{"compound": "Pd12SrP6", "space_group": "R-3m, rhombohedral", "method": "DFT (r2SCAN)", "volume [Å³/atom]": 16}
{"compound": "bcc Co", "method": "DFT (r2SCAN)", "permittivity at 633 nm (ε1)": -1.8, "permittivity at 633 nm (ε2)": 5.6}
{"compound": "Zr2MnN3", "space_group": "Immm, orthorhombic", "method": "DFT (r2SCAN)", "interband ε2 (3 eV)": 11, "interband ε2 (5 eV)": 9.9}
{"compound": "Sn2Rh3Y", "space_group": "P6mm, hexagonal", "method": "DFT (r2SCAN)", "states at Fermi level with spin-orbit coupling [per eV per atom]": 0.24}
{"compound": "Sc2Zr3Zn3", "space_group": "Immm", "method": "DFT (r2SCAN)", "absorption of a small sphere in water (400 to 700 nm) [μm²/μm³]": 14, "absorption of a small sphere in water (700 to 1350 nm) [μm²/μm³]": 4.7}
{"compound": "Sn2Au3Ag4", "space_group": "C2/m, monoclinic", "method": "DFT (r2SCAN)", "resistivity times mean free path along worst axis [×10⁻¹⁶ Ω m²]": 16.2}
{"compound": "CuSr2LiN2", "space_group": "P42/mnm, tetragonal", "method": "DFT (r2SCAN)", "distance to the next valence band [eV]": 0.22}
{"compound": "CsMnTiS3", "space_group": "P-1", "method": "r²SCAN shifted to the HSE06 gap", "refractive index at long wavelengths": 2.47, "electronic permittivity": 6.10, "refractive index at 589 nm": 2.77, "birefringence at long wavelengths": 0.471, "birefringence at 589 nm": 1.036, "onset of direct absorption at 1 per μm [eV]": 1.92}
{"compound": "SnCuMn2Ge", "space_group": "Pmma, orthorhombic", "method": "DFT (r2SCAN)", "remark": "metallic, and in good metals electrons carry most of the heat", "bulk over shear modulus": 1.63, "longitudinal sound speed [km/s]": 4.51, "transverse sound speed [km/s]": 2.62, "mean sound speed [km/s]": 2.91, "Debye temperature [K]": 343, "minimum lattice thermal conductivity [W/(m K)]": 0.85}
{"compound": "MnSnGeO5", "space_group": "C2/c", "method": "hybrid DFT (HSE06)", "sizes of the largest moments within atomic spheres (Mn) [μB]": 4.19}
{"compound": "La2RhPtGe4", "space_group": "Amm2", "method": "DFT (r2SCAN)", "interband ε2 (3 eV)": 11, "interband ε2 (5 eV)": 9.3}
{"compound": "Sn2Rb3Br4Cl3", "space_group": "Imm2, orthorhombic", "method": "r²SCAN+rVV10 shifted to the HSE06 gap", "theoretical onset above band gap [eV]": 0.00, "onset of direct absorption at 10 per μm [eV]": 2.81, "direct absorption at 589 nm [per μm]": 0.00, "efficiency of an ideal solar cell 0.5 μm thick by direct absorption [%]": 18.4}
{"compound": "Hf2N", "space_group": "I41/amd", "method": "DFT (r2SCAN)", "plasma frequency [eV]": 3.63, "rms Fermi velocity [×10⁵ m/s]": 4.21, "resistivity times mean free path [×10⁻¹⁶ Ω m²]": 17.2, "lowest plasma frequency [eV]": 3.41, "highest plasma frequency [eV]": 4.02, "resistivity times mean free path along best axis [×10⁻¹⁶ Ω m²]": 17.1}
{"compound": "Ga3Ag5", "space_group": "Immm, orthorhombic", "method": "DFT (r2SCAN)", "permittivity at 633 nm (ε1)": -18, "permittivity at 633 nm (ε2)": 18}
{"compound": "In6MgY5", "space_group": "Immm, orthorhombic", "method": "DFT (r2SCAN)", "absorption of a small sphere in water (400 to 700 nm) [μm²/μm³]": 15, "absorption of a small sphere in water (700 to 1350 nm) [μm²/μm³]": 6.0}
{"compound": "Na3PrNd2Te6", "space_group": "C2/m", "method": "r²SCAN+rVV10", "nearest neighbours (Nd–Te) [Å]": 3.17, "nearest neighbours (Pr–Te) [Å]": 3.19, "nearest neighbours (Na–Te) [Å]": 3.22}